rev-vdW-DF2 gives an ordered monolayer of the aminosilane C16H37NSi (O-H* + R-SiMe2(NMe2) → O-SiMe2R* + HNMe2, R = dodecyl) on Si(111), with one OH on each top Si atom (3.13 molecules per nm², 2 per cell) (remark: not checked against measurements; includes a rearrangement of the surface) a monolayer formation energy per molecule from the uncoated substrate and the vapor (negative values favorable) of -1.28 eV and a ΔE_rxn per unit area (vs uncoated surface + gas, negative if exothermic) of -4.0 eV/nm².
r2SCAN+rVV10 on rev-vdW-DF2 geometries predicts that an ordered monolayer of the phosphonic acid C6H6F9O3P (R-PO(OH)2 → RPO3H* + H*, R = 1H,1H,2H,2H-perfluorohexyl, H* on a surface anion) on unpassivated (110) face of rutile-structured SnO2 (1.86 molecules per nm², 2 per cell) (remark: not checked against measurements; sensitive to the slab's thickness; protons moved, so the layer isn't quite the equation's product) has a monolayer formation energy per molecule from the uncoated substrate and the vapor (negative values favorable) of -4.97 eV.
BEEF-vdW on rev-vdW-DF2 geometries gives an ordered monolayer of the thiol C12H26S (R-SH → RS* + ½ H2, R = dodecyl) on bare Co(0001) (5.44 molecules per nm², 2 per cell) (remark: not checked against measurements) a monolayer formation energy per molecule from the uncoated substrate and the vapor (negative values favorable) of -1.95 eV and a substrate work function before coating of 5.14 eV.
r2SCAN+rVV10 on rev-vdW-DF2 geometries predicts that an ordered monolayer of the carboxylic acid C13H26O2 (R-COOH → RCOO* + ½ H2, R = dodecyl) on unmodified titanium (0001) (3.85 molecules per nm², 2 per cell) (remark: not checked against measurements; r2SCAN+rVV10's magnetism here may be an artefact; a carboxylate has bent over, and binds through its carbon too; without spin, though the layer may be magnetic) has a monolayer formation energy per molecule from the uncoated substrate and the vapor (negative values favorable) of -6.32 eV.
rev-vdW-DF2 predicts that an ordered monolayer of the sulfonic acid C6H6O3S (R-SO3H → RSO3* + H*, R = phenyl, H* on a surface anion) on bare monoclinic ZrO2(001) (2.48 molecules per nm², 2 per cell) (remark: not checked against measurements; the surface may rebuild to a lower form; includes a rearrangement of the surface) has a monolayer formation energy per molecule from the uncoated substrate and the vapor (negative values favorable) of -2.96 eV and a ΔE_rxn per unit area (vs uncoated surface + gas, negative if exothermic) of -7.4 eV/nm².
optB88-vdW on rev-vdW-DF2 geometries predicts that an ordered monolayer of the thiol C4H10S (R-SH → RS* + ½ H2, R = butyl) on clean NiAl(110) (4.33 molecules per nm², 1 per cell) (remark: not checked against measurements) has a monolayer formation energy per molecule from the uncoated substrate and the vapor (negative values favorable) of -1.53 eV.
optB88-vdW on rev-vdW-DF2 geometries predicts that an ordered monolayer of the silanetriol C11H24O3Si (O-H* + R-Si(OH)3 → O-Si(OH)2R* + H2O, R = undec-10-enyl) on β-Si3N4(0001) with OH at 6.0 × 10¹⁴ cm⁻² and NH at 6.0 × 10¹⁴ cm⁻² (2 molecules per nm², 1 per cell) (remark: not checked against measurements; the silanes aren't cross-linked; the uncoated surface has a lower, rebuilt form) has a monolayer formation energy per molecule from the uncoated substrate and the vapor (negative values favorable) of -1.86 eV.
optB88-vdW on rev-vdW-DF2 geometries predicts that an ordered monolayer of the carboxylic acid C7H5F9O2 (R-COOH → RCOO* + ½ H2, R = 1H,1H,2H,2H-perfluorohexyl) on clean RuAl(110) (2.28 molecules per nm², 2 per cell) (remark: not checked against measurements; r2SCAN+rVV10's magnetism here may be an artefact) has a monolayer formation energy per molecule from the uncoated substrate and the vapor (negative values favorable) of -1.98 eV.
rev-vdW-DF2 gives an ordered monolayer of the phosphonic acid C18H39O3P (R-PO(OH)2 → RPO3* + H2, R = octadecyl) on unmodified iridium (111) (3.93 molecules per nm², 1 per cell) (remark: not checked against measurements; a thicker slab probably binds a little more strongly) a monolayer formation energy per molecule from the uncoated substrate and the vapor (negative values favorable) of -2.33 eV and a ΔE_rxn per unit area (vs uncoated surface + gas, negative if exothermic) of -9.2 eV/nm².
r2SCAN+rVV10 on rev-vdW-DF2 geometries predicts that an ordered monolayer of the phosphonic acid C12H27O3P (R-PO(OH)2 → RPO3H* + ½ H2, R = dodecyl) on unmodified niobium (110) (3.72 molecules per nm², 2 per cell) (remark: not checked against measurements) has a monolayer formation energy per molecule from the uncoated substrate and the vapor (negative values favorable) of -4.30 eV and a substrate work function before coating of 4.68 eV.
r2SCAN+rVV10 on rev-vdW-DF2 geometries predicts that an ordered monolayer of the thiol C12H23F3S (R-SH → RS* + H*, R = 12,12,12-trifluorododecyl, H* on a surface anion) on bare rutile TiO2(110) (3.92 molecules per nm², 3 per cell) (remark: not checked against measurements; sensitive to the slab's thickness; not every molecule is bonded to the surface; protons moved, so the layer isn't quite the equation's product) has a monolayer formation energy per molecule from the uncoated substrate and the vapor (negative values favorable) of -1.73 eV.
r2SCAN+rVV10 on rev-vdW-DF2 geometries gives an ordered monolayer of the carboxylic acid C13H23F3O2 (R-COOH → RCOO* + ½ H2, R = 12,12,12-trifluorododecyl) on unmodified tungsten (110) (3.54 molecules per nm², 1 per cell) (remark: not checked against measurements; a carboxylate has bent over, and binds through its carbon too) a monolayer formation energy per molecule from the uncoated substrate and the vapor (negative values favorable) of -3.44 eV.
r2SCAN+rVV10 on rev-vdW-DF2 geometries predicts that an ordered monolayer of the alcohol C4H10O (R-OH → RO* + ½ H2, R = butyl) on unmodified rhodium (111) (4.02 molecules per nm², 1 per cell) (remark: not checked against measurements) has a monolayer formation energy per molecule from the uncoated substrate and the vapor (negative values favorable) of -0.77 eV and a substrate work function before coating of 5.24 eV.
BEEF-vdW on rev-vdW-DF2 geometries predicts that an ordered monolayer of the carboxylic acid C8H8O2 (R-COOH → RCOO* + ½ H2, R = benzyl) on unmodified platinum (111) (3.75 molecules per nm², 1 per cell) (remark: not checked against measurements) has a monolayer formation energy per molecule from the uncoated substrate and the vapor (negative values favorable) of -0.30 eV and a substrate work function before coating of 5.92 eV.
optB88-vdW on rev-vdW-DF2 geometries predicts that an ordered monolayer of the carboxylic acid C9H18O2 (R-COOH → RCOO* + ½ H2, R = octyl) on bare TiC(100) (5.36 molecules per nm², 1 per cell) (remark: not checked against measurements) has a monolayer formation energy per molecule from the uncoated substrate and the vapor (negative values favorable) of -2.00 eV.
optB88-vdW on rev-vdW-DF2 geometries predicts that an ordered monolayer of the phosphonic acid C7H9O3P (R-PO(OH)2 → RPO3H* + ½ H2, R = benzyl) on bare Al(111) (3.63 molecules per nm², 1 per cell) (remark: not checked against measurements; a thicker slab binds a little more weakly) has a monolayer formation energy per molecule from the uncoated substrate and the vapor (negative values favorable) of -3.15 eV.
optB88-vdW on rev-vdW-DF2 geometries predicts that an ordered monolayer of the carboxylic acid C5H10O2 (R-COOH → RCOO* + ½ H2, R = butyl) on unmodified copper (110) (3.72 molecules per nm², 1 per cell) (remark: not checked against measurements; a thicker slab binds a little more weakly) has a monolayer formation energy per molecule from the uncoated substrate and the vapor (negative values favorable) of -1.61 eV.
BEEF-vdW on rev-vdW-DF2 geometries gives an ordered monolayer of the carboxylic acid C12H22O2 (R-COOH → RCOO* + ½ H2, R = undec-10-enyl) on unmodified gold (111) (3.92 molecules per nm², 2 per cell) (remark: not checked against measurements; without the herringbone reconstruction) a monolayer formation energy per molecule from the uncoated substrate and the vapor (negative values favorable) of -0.21 eV and a substrate work function before coating of 5.39 eV.
optB88-vdW on rev-vdW-DF2 geometries gives an ordered monolayer of the amine C10H6F17N (R-NH2 → RNH2*, R = 1H,1H,2H,2H-perfluorodecyl) on bare tetragonal SrTiO3(001), TiO2-ended (1.65 molecules per nm², 1 per cell) (remark: not checked against measurements) a monolayer formation energy per molecule from the uncoated substrate and the vapor (negative values favorable) of -2.61 eV.
BEEF-vdW on rev-vdW-DF2 geometries gives an ordered monolayer of the sulfonic acid C4H10O3S (R-SO3H → RSO3* + ½ H2, R = butyl) on unmodified nickel (111) (4.81 molecules per nm², 1 per cell) (remark: not checked against measurements) a monolayer formation energy per molecule from the uncoated substrate and the vapor (negative values favorable) of -0.89 eV and a substrate work function before coating of 5.27 eV.
optB88-vdW on rev-vdW-DF2 geometries gives an ordered monolayer of the phosphonic acid C10H6F17O3P (R-PO(OH)2 → RPO3* + H2, R = 1H,1H,2H,2H-perfluorodecyl) on unmodified silver (111) (2.78 molecules per nm², 1 per cell) (remark: not checked against measurements) a monolayer formation energy per molecule from the uncoated substrate and the vapor (negative values favorable) of -1.16 eV.
r2SCAN+rVV10 on rev-vdW-DF2 geometries gives an ordered monolayer of the sulfonic acid C6H6O3S (R-SO3H → RSO3* + H*, R = phenyl, H* on a surface anion) on bare MgO(100) (3.79 molecules per nm², 2 per cell) (remark: not checked against measurements) a monolayer formation energy per molecule from the uncoated substrate and the vapor (negative values favorable) of -2.61 eV.
rev-vdW-DF2 gives an ordered monolayer of the aminosilane C10H12F5NSi (O-H* + R-SiMe2(NMe2) → O-SiMe2R* + HNMe2, R = pentafluorophenyl) on hydroxylated α-Al2O3(0001) (15.3 bridging OH/nm²) (2.56 molecules per nm², 2 per cell) (remark: not checked against measurements) a monolayer formation energy per molecule from the uncoated substrate and the vapor (negative values favorable) of -0.20 eV and a ΔE_rxn per unit area (vs uncoated surface + gas, negative if exothermic) of -0.5 eV/nm².
r2SCAN+rVV10 on rev-vdW-DF2 geometries gives an ordered monolayer of the carboxylic acid C9H18O2 (R-COOH → RCOO* + ½ H2, R = octyl) on bare CoSi2(111), ending in a Si-Co-Si trilayer (4.1 molecules per nm², 2 per cell) (remark: not checked against measurements) a monolayer formation energy per molecule from the uncoated substrate and the vapor (negative values favorable) of -2.05 eV and a substrate work function before coating of 5.34 eV.